Computed values

h-boron nitride, $\mathrm{O_{N}}$–$\mathrm{O_{N}}$ pair, at the measured lattice, charge +1, spin 1/2, about Cs symmetry, nucleus: N with 3 B at 1.45 Å, 3.9 Å from the atom with the most spin, mean of 2 alike by r2SCAN on HSE06 geometries -> ¹⁴N NQCC -0.05 MHz, N↑ − N↓ in the atom's Voronoi cell 0.002 electrons
wurtzite AlN (space group P63mc), Ca on Al's site next to Sc on Al's site, charge 0, spin 1/2, about C1 symmetry, nucleus: N with 4 Al at 1.85 to 1.90 Å, 2.78 Å from the atom with the most spin by r2SCAN on HSE06 geometries -> ¹⁴N NQCC -0.14 MHz, N↑ − N↓ in the atom's Voronoi cell 0.071 electrons